Calculated properties

According to TASK, P substituting for Si near the interface of SiO2 on Si3N4 (site with 1 N and 3 O neighbors in amorphous SiO2, 0.9 Å away from interface 2) (remark: one site in one model; a metastable level in HSE06; the same calculation in HSE06 missed its lab check) has a transition level above valence band of amorphous Si3N4 (+1/0) of 2.11 eV and a transition level above valence band of amorphous Si3N4 (0/-1) of 1.90 eV.